a mean-field microkinetic model on rev-vdW-DF2 (worse than guessing on published processes) run on Si-terminated C49-TiSi₂(021) (axes a < c < b) under thermal ALD of TiSi₂ with TiF₄, SiHCl₃ and H₂ pulses in that sequence, doses: 10 Pa for 2 s then 100 Pa for 10 s then 100 Pa for 10 s, with 5 s purges (remark: this model missed its lab check; some by-products' volatility is assumed; no growth of TiSi2, with solid TiCl3 favoured; that may be false, as this functional puts deposition too far uphill) finished: net Si growth per cycle (100 °C) = 0.00 atoms/nm², net Ti growth per cycle (100 °C) = 0.00 atoms/nm²